Calculated properties

We ran r²SCAN ΔSCF on HSE06 geometries on a Si atom (bonded to 1 O at 1.68 Å and 2 Si at 2.40 Å; 2.5 Å from the defect's centre; 1.3 Å into the Si from the interface) at a regular Si-Si bond with added F (charge -1; 1.2 Å into the Si from the interface) in a stack of nitrided SiO2 on Si(001) (remark: atoms' shifts narrowly missed their lab check; one small model of the interface; atoms move off their sites; the frozen core made Si's shifts 12% too large in test molecules) and found that its XPS binding-energy shift of Si 2p from the same atom's defect-free value is -1.13 eV.